{"compound": "zirconium cobalt gallium hydride Zr₆CoGa₂H₁₀", "space_group": "No. 190", "method": "DFT (r2SCAN)", "heat of formation [eV per atom]": -0.5}
{"compound": "Na4ScIn3S8", "space_group": "R-3m", "method": "DFT (r2SCAN)", "heat of formation [eV per atom]": -1.3}
{"compound": "intermetallic La₃Ni₆Zn₂", "space_group": "No. 229", "method": "DFT (r2SCAN)", "heat of formation [eV per atom]": -0.3}
{"compound": "CmMnAsO", "space_group": "No. 129", "method": "DFT (r2SCAN)", "heat of formation [eV per atom]": -2.0}
{"compound": "C₁₁H₁₅Cl₂N₂O₃Re", "space_group": "No. 4", "method": "r²SCAN+rVV10", "heat of formation [eV per atom]": -0.4}
{"compound": "Y3AlO", "space_group": "Pm-3m", "method": "DFT (r2SCAN)", "heat of formation [eV per atom]": -1.5}
{"compound": "SrCa4Rh2", "space_group": "Ima2", "method": "DFT (r2SCAN)", "heat of formation [eV per atom]": -0.2}
{"compound": "Ag₂TaSbO₆", "space_group": "No. 225", "method": "DFT (r2SCAN)", "heat of formation [eV per atom]": -1.6}